Task: estimate the r2SCAN result for the dilute limit of Cu doping in CrB-type nickel monoboride (remark: it replaces Ni; with a chemical potential of -0.49 eV for the replaced atom).
Answer: enthalpy of solution from the pure element 0.84 eV

Task: estimate the r2SCAN result for the dilute limit of Hf doping in GdRu2SiC (space group Cmcm) (remark: it replaces Gd; with a chemical potential of -1.9 eV for the replaced atom).
Answer: enthalpy of solution from the pure element -1.08 eV

Q: What does r2SCAN give for the dilute limit of Si doping in L12 Cu3Al (remark: it replaces Al; with a chemical potential of -0.61 eV for the replaced atom)?
A: The enthalpy of solution from the pure element is -0.01 eV.

Q: What does r2SCAN give for the dilute limit of Ag doping in Ni3P-type Ta3Ge (remark: it replaces Ta; with a chemical potential of -0.09 eV for the replaced atom)?
A: The enthalpy of solution from the pure element is 1.52 eV.

Q: What does r2SCAN give for the dilute limit of Ga doping in L12 Fe3Ge (remark: it replaces Ge; with a chemical potential of -0.2 eV for the replaced atom)?
A: The enthalpy of solution from the pure element is -0.43 eV.

Q: What does r2SCAN give for the dilute limit of Mn doping in trititanium aluminide (Ti3Al) (space group Pmmn) (remark: it replaces Ti; with a chemical potential of -0.11 eV for the replaced atom)?
A: The enthalpy of solution from the pure element is 0.13 eV.

Q: What does r2SCAN give for the dilute limit of In doping in body-centered cubic niobium (remark: it replaces Nb)?
A: The enthalpy of solution from the pure element is -0.36 eV, the solution energy E_sol at solute saturation is -0.02 eV, the volume change of the host lattice is 2.9 Å³ per solute atom and the strongest solute–vacancy binding energy among neighboring sites is 0.39 eV.

Q: What does r2SCAN give for a dilute Pt solute in 4H-BaRuO3 (space group P63/mmc) (remark: it replaces Ru; with a chemical potential of -1.73 eV for the replaced atom)?
A: The enthalpy of solution from the pure element is 0.42 eV.

Q: What does r2SCAN give for the dilute limit of Ta doping in Sr11Ga4Sn3 (space group Fm-3m) (remark: it replaces Sr; with a chemical potential of 0.0 eV for the replaced atom)?
A: The enthalpy of solution from the pure element is 2.55 eV.

Task: estimate the r2SCAN result for a dilute Ir solute in epsilon1-Cu3Ge (space group Pmmn) (remark: it replaces Cu; with a chemical potential of 0.0 eV for the replaced atom).
Answer: enthalpy of solution from the pure element -0.11 eV

Q: What does r2SCAN give for the dilute limit of Ga doping in pentaniobium trisilicide (Nb5Si3) (space group P6_3/mcm) (remark: it replaces Si; with a chemical potential of -1.37 eV for the replaced atom)?
A: The enthalpy of solution from the pure element is -0.63 eV.

Task: estimate the r2SCAN result for a dilute Mn solute in Y3Rh (space group Pnma) (remark: it replaces Rh; with a chemical potential of -2.08 eV for the replaced atom).
Answer: enthalpy of solution from the pure element 0.32 eV

Task: estimate the r2SCAN result for a dilute Cr solute in RuO2 (space group P42/mnm) (remark: it replaces Ru; with a chemical potential of -1.38 eV for the replaced atom).
Answer: enthalpy of solution from the pure element -4.25 eV

Q: What does r2SCAN give for the dilute limit of Si doping in TiCoAs (space group Pnma) (remark: it replaces As; with a chemical potential of -1.48 eV for the replaced atom)?
A: The enthalpy of solution from the pure element is -1.61 eV.

Q: What does r2SCAN give for the dilute limit of Ba doping in YNi2Si (space group Pnma) (remark: it replaces Y; with a chemical potential of -0.67 eV for the replaced atom)?
A: The enthalpy of solution from the pure element is 2.05 eV.

Q: What does r2SCAN give for the dilute limit of Sc doping in A15 Mo3Al (remark: it replaces Mo; with a chemical potential of -0.2 eV for the replaced atom)?
A: The enthalpy of solution from the pure element is 0.46 eV.